DFT results

At the revPBE+D3(BJ) level, a neutral C interstitial (Cᵢ) in hexagonal Sr₂Na₂CS in P6̄, No. 174 (calculated in a cell of 36 atoms) (remark: doubtful) shows a calculated width of the largest electronic gap close to E_F of 0.355 eV.
According to PBE, a neutral Al vacancy (5-fold site) in GaAlGeO5 in Pc (32-atom cell) has a mean outward displacement of first-shell atoms from the defect site of 0.148 angstrom and a max. displacement of host atoms of 0.539 angstrom.